Computed values

| Compound | Space group | System | Functional | Result |
|---|---|---|---|---|
| diamond (C) | - | ε_[110] = -0.5%, uniaxial | PBEsol | strain energy 0.557 meV per atom; σ_uniaxial (tensile > 0) -5.898 GPa |
| Al5PAs2Sb2 | Cm, No. 8 | ε_[001] = -1.2%, uniaxial | r2SCAN | electron band mass 0.36 mₑ |